Computed values

We ran isotropic Eliashberg theory in PBEsol on AlGaCu (F4̄3m) and found that its superconducting transition temperature from isotropic Eliashberg theory is 0.0 K. We ran isotropic Eliashberg theory in PBEsol on BiRhY (F4̄3m) and found that its superconducting transition temperature from isotropic Eliashberg theory is 1.2 K. When TiCu2Zn (Fm-3m) is calculated with isotropic Eliashberg theory in r2SCAN, the superconducting transition temperature from isotropic Eliashberg theory is 0.0 K. We ran isotropic Eliashberg theory in PBEsol on Co₂TcNb₃ (Fmm2) and found that its superconducting transition temperature from isotropic Eliashberg theory is 5.6 K.